## rhombohedral Mg2 Se4 Te1 Zn3 (R3m)
LDA results
volume: 24.5 Å³ per atom

## trigonal C6 Si5 Sn1 (P3m1)
PBEsol results
bulk modulus: 202 GPa